1. beta-brass (CuZn) [Pm-3m]: SCAN lattice constant a 2.902 Å; vs experiment: a = 2.94 Å (β', B2, phase below 450 °C)